Computed values

When Y$_{2}$CrO$_{5}$ (space group Pnma, no. 62) is calculated with HSE06, the calculated minimum direct energy gap is 2.94 eV.
We ran r2SCAN+U on V$_{3}$O$_{3}$(PO$_{4}$) (space group R3m, no. 160) and found that its effective mass of electrons is 4.30 m_e.
We ran HSE06 on NiV$_{2}$S$_{4}$ (space group C2/m, no. 12) and found that its hole effective mass along the heaviest direction is 1.4 m_e, its m$_{h}$* (DOS) is 0.62 m_e and its VB effective density of states at 300 K is 1.2e+19 per cm³.
When TaCu$_{3}$Po$_{4}$ (space group P$\bar{4}$3m, no. 215) is calculated with r2SCAN+rVV10, the mean Ta Bader volume is 17.8 Å^3, the mean Cu Bader volume is 17.0 Å^3 and the mean Po Bader volume is 37.6 Å^3.
When Pd$_{2}$SeBr$_{2}$ (space group I4$_{1}$/amd, no. 141) is calculated with r2SCAN+rVV10, the mean Pd Bader volume is 23.7 Å^3, the mean Se Bader volume is 22.6 Å^3 and the mean Br Bader volume is 37.7 Å^3.
We ran r2SCAN+rVV10 on NaSr2Cd2Sb3 (space group Pnma) and found that its mean Na Bader volume is 11.8 Å^3, its mean Sr Bader volume is 20.6 Å^3, its mean Cd Bader volume is 24.9 Å^3 and its mean Sb Bader volume is 46.8 Å^3.
When Mg$_{2}$Rh$_{5}$GaSi$_{2}$ (space group P4/mbm, no. 127) is calculated with r²SCAN, the Mg-site V$_{zz}$ is 0.92 ×10²¹ V/m², the asymmetry parameter of the electric field gradient at Mg is 0.75, the unsigned quadrupole coupling constant (QCC) of Mg is 4.42 MHz, the highest nuclear quadrupole resonance frequency of magnesium is 1.22 MHz, the Ga-site V$_{zz}$ is 3.42 ×10²¹ V/m² and the asymmetry parameter of the electric field gradient at Ga is 0.00.
We ran r2SCAN+rVV10 on Rb2LiSbCl6 (space group Fm-3m) and found that its electron DOS effective mass is 2.3 m_e, its conduction-band effective DOS at 300 K is 8.9e+19 per cm³, its energy separation to the next conduction band is 0.38 eV, its valence-band hole effective mass is 1.3 m_e, its m$_{h}$* (DOS) is 4.4 m_e and its VB effective density of states at 300 K is 2.3e+20 per cm³.
When KYSnBr6 (space group P-31c) is calculated with r2SCAN+rVV10, the mean atoms-in-molecules (AIM) charge on K is 0.86 e, the mean atoms-in-molecules (AIM) charge on Y is 2.09 e, the mean atoms-in-molecules (AIM) charge on Sn is 1.22 e and the mean atoms-in-molecules (AIM) charge on Br is -0.70 e.
We ran HSE06 on Fr$_{2}$KRhF$_{6}$ (space group Fm$\bar{3}$m, no. 225) and found that its calculated minimum direct energy gap is 4.62 eV, its calculated band gap with SOC is 4.50 eV and its calculated smallest direct gap including spin–orbit coupling (SOC) is 4.50 eV.
We ran r²SCAN on La$_{2}$Zn$_{2}$In$_{3}$ (space group Cmcm, no. 63) and found that its La 5d orbital occupancy per atom is 2.2, its E$_{F}$-referenced center of mass of the occupied La 5d partial DOS is -1.76 eV, its La 4f orbital occupancy per atom is 0.1, its E$_{F}$-referenced center of mass of the occupied La 4f partial DOS is -1.18 eV, its Zn 3d orbital occupancy per atom is 10 and its E$_{F}$-referenced center of mass of the occupied Zn 3d partial DOS is -7.43 eV.
When MgRh$_{5}$Al$_{4}$ (space group P4/mmm, no. 123) is calculated with r²SCAN, the bulk modulus B is 190 GPa.
When double perovskite Y$_{2}$CoMnO$_{6}$ is calculated with r2SCAN+U shifted to the HSE06 gap, the n (λ = 589 nm, E at 14° to c) is 2.47, the refractive index n at 21° from [100] (λ = 589 nm) is 2.49 and the refractive index at 589 nm for light polarized along b is 2.54.
When Na$_{2}$CaTeS$_{4}$ (space group Imma, no. 74) is calculated with r²SCAN, the effective mass of electrons is 0.34 m_e.
We ran HSE06 on Tl$_{6}$PbBr$_{8}$ (space group R$\bar{3}$, no. 148) and found that its calculated minimum direct energy gap is 3.65 eV, its calculated band gap with SOC is 3.17 eV and its calculated smallest direct gap including spin–orbit coupling (SOC) is 3.17 eV.
When C$_{18}$H$_{20}$MnN$_{4}$O$_{6}$S$_{2}$ (space group P$\bar{1}$, no. 2) is calculated with r2SCAN+rVV10, the mean atoms-in-molecules (AIM) charge on N is -1.41 e, the mean atoms-in-molecules (AIM) charge on H is 0.21 e, the mean atoms-in-molecules (AIM) charge on Mn is 1.61 e, the mean atoms-in-molecules (AIM) charge on C is 0.39 e, the mean atoms-in-molecules (AIM) charge on O is -1.27 e and the mean atoms-in-molecules (AIM) charge on S is 0.19 e.
We ran r²SCAN on TmHg$_{3}$ (space group P6$_{3}$/mmc, no. 194) and found that its Tm 5d orbital occupancy per atom is 2.7, its E$_{F}$-referenced center of mass of the occupied Tm 5d partial DOS is -2.61 eV, its Hg 5d orbital occupancy per atom is 9.9 and its E$_{F}$-referenced center of mass of the occupied Hg 5d partial DOS is -7.81 eV.
We ran r2SCAN shifted to the HSE06 gap on K4ZnU3N8 (space group R-3m) and found that its ordinary refractive index at 589 nm is 2.85 and its refractive index n$_{c}$ at 589 nm is 2.22.
We ran r²SCAN on ZrPt$_{5}$Sb (space group P4/mmm, no. 123) and found that its electronic density of states at the Fermi level N(E$_{F}$) is 0.45 per eV per atom.
When Li$_{8}$Nd$_{7}$Ge$_{10}$ (space group Cmmm, no. 65) is calculated with r²SCAN, the Nd 5d orbital occupancy per atom is 2.2, the E$_{F}$-referenced center of mass of the occupied Nd 5d partial DOS is -1.97 eV, the Ge 4s orbital occupancy per atom is 1.4, the E$_{F}$-referenced center of mass of the occupied Ge 4s partial DOS is -8.11 eV, the Ge 4p orbital occupancy per atom is 3.2 and the E$_{F}$-referenced center of mass of the occupied Ge 4p partial DOS is -1.96 eV.
We ran r²SCAN on Pd$_{3}$Pb$_{2}$S$_{2}$ (space group R$\bar{3}$m, no. 166) and found that its ratio of absorption cross-section to particle volume for a small sphere suspended in water at wavelengths of 400 to 700 nm is 15 μm²/μm³ and its ratio of absorption cross-section to particle volume for a small sphere suspended in water at wavelengths of 700 to 1350 nm is 5.3 μm²/μm³.
In the lab, Sb2O3 (Fd-3m) shows a formation enthalpy of -1.469 eV/atom (cubic, 298 K). When Sb2O3 (space group Fd-3m) is calculated with r2SCAN+rVV10, the formation enthalpy is -1.45 eV/atom.
When Sc$_{2}$Ni$_{2}$Ga (space group Cmmm, no. 65) is calculated with r²SCAN, the CIELAB lightness L* is 78, the a* is 2, the b* is 4 and the chroma (C*$_{ab}$) is 4.
We ran r2SCAN+rVV10 on Cs$_{2}$RbSeF (space group P4/mmm, no. 123) and found that its formation enthalpy is -1.93 eV/atom.